Computed values

Q: What does r²SCAN+rVV10 give for a single Ag adatom on a 1-ML pseudomorphic Ag film on W(110) (remark: not checked against measurements; the clean slab's structure differs between functionals; the added element's arrangement is assumed)?
A: The ΔE_hop, easy direction is 0.235 eV.

Q: What does r²SCAN on r²SCAN+rVV10 geometries give for a Cl atom (in Cl2H2NZr; bonded to Zr; accepting an H bond from N; Cl-Zr 2.52 Å) of the adsorbed product of the step N-ZrCl3* + NH3 → N-ZrCl2(NH2)* + HCl (earlier: ZrCl4 binds at N-H and loses Cl as HCl) on β-Si3N4(0001) with 6.0 NH2 and 6.0 NH per nm² (coverage 0.67 per nm²) (remark: the product may have lower forms)?
A: The Bader effective charge of chlorine in the ground state is -0.73 e, the Bader charge of Cl with the core hole (hole charge included) is 0.03 e and the number of electrons gained by the adsorbate on core-hole formation from Bader analysis, which overestimates the charge transfer is 0.21.

Task: estimate the ωB97M-V//ωB97X-D3(BJ) result for the Cl⁻ + Al(NH2)⁺ ion-pair channel of gas-phase AlCl(NH2) under electron impact (remark: not checked against measurements).
Answer: thermodynamic threshold (T = 0 K) 8.06 eV

Q: What does r2SCAN give for the As_Te–H_i center in CdTe (charge 0, C3v symmetry, local vibrational mode: the highest of 3, mainly a stretch of As-H) (remark: the neighbours' giving way would lower it by roughly 1%)?
A: The single-mode anharmonic fundamental ν_01 is 2007 1/cm, the first overtone ν_02 (anharmonic) is 3971 1/cm, the anharmonic fundamental ν_01 after H → D isotopic substitution is 1438 1/cm, the anharmonicity-corrected H/D isotopic wavenumber ratio is 1.395 and the relative anharmonic correction to the harmonic frequency is -2.9 %.

Q: What does HSE06 on r²SCAN geometries give for an O atom (bonded to 2 Ga and 1 Zn; 3.80 Å from the defect) at an O vacancy (charge +2; the missing O was bonded to 1 In, 1 Ga and 1 Zn; nearest metals Ga at 2.3 Å, Zn at 2.4 Å, In at 2.5 Å, Ga at 2.7 Å and Zn at 3.2 Å) in amorphous In-Ga-Zn oxide (In:Ga:Zn = 1:3:6) (remark: such values missed their lab check; a learned potential made the glass)?
A: The ¹⁷O quadrupole coupling constant (C_Q) is 6.32 MHz.

Task: estimate the ωB97X-D3(BJ) result for gaseous LaEtCl2 (name: dichloro(ethyl)lanthanum).
Answer: center-to-ligand La-C separation 2.441 Å, center-to-ligand La-Cl separation 2.620 Å, minimum C-La-Cl angle 113 deg, largest ∠C–La–Cl 114 deg and θ(Cl–La–Cl) 125 deg

Q: What does rev-vdW-DF2 give for the surface reaction SiClN(CH3)2(a) → SiN(CH3)2(a) + Cl(a) on the Si termination of hexagonal MoSi2(10-11)?
A: The Si-Cl bond length in the transition state (breaking bond) is 2.43 Å, the TS imaginary mode frequency with a frozen slab (absolute value) is 83 1/cm, the net QTAIM charge on the adsorbate in the transition state is -0.33 e and the zero-point vibrational energy correction to the forward reaction barrier is -0.05 eV.

Task: estimate the r2SCAN result for Al diffusion along the coincidence interface of Cu(111) with N-terminated WC-type TaN(0001) (4:3 coincidence cell, rotation angle 30°, TaN strained by -0.6% and -0.6%) (remark: this method missed its lab check; an idealized interface).
Answer: segregation energy relative to the most stable site in bulk Cu (negative = favourable) -0.68 eV